DFT results

Calculations on a t-Hf0.5Zr0.5O2 (101) slab in vacuum (P42/nmc, 3 cation layers) (indexed on a 3.6 × 3.6 × 5.2 Å cell, Hf and Zr in alternate planes, with 4 H2O taken up on each face per 45 Å² cell) with HSE06 on r2SCAN+rVV10 geometries (remark: this method missed its lab check; it may have no barrier to the lower form; sensitive to the arrangement of H; only metastable; the k-mesh can miss a band edge) yield an ionization energy from the bulk VBM at the surface with the higher vacuum level of 6.55 eV and an IE from the bulk valence band edge (lower-E_vac face) of 6.51 eV.
Calculations on an unsupported (110) nanosheet comprising 4 cationic layers of orthorhombic Pca21-ZrO2 (polar axis c, bare) with r2SCAN+rVV10 (remark: the same calculation in HSE06 missed its lab check; the k-mesh can miss a band edge) yield a mean bulk-based ionization potential (IP) of the top and bottom surfaces of 6.13 eV.
Calculations on a freestanding (100)-oriented monoclinic HfO2 (P21/c) thin film with a thickness of 8 cation layers (bare) with HSE06 on r2SCAN+rVV10 geometries (remark: this method missed its lab check; the k-mesh can miss a band edge) yield a mean bulk-based ionization potential (IP) of the top and bottom surfaces of 8.67 eV.